Computed values

* Ti(OtBu)4 adsorbed on bare Cu(111), coverage 0.67 per nm², intact: r²SCAN+rVV10 Bader charge on the adsorbate (net, positive for electron loss) -0.08 e, ΔΦ -0.63 eV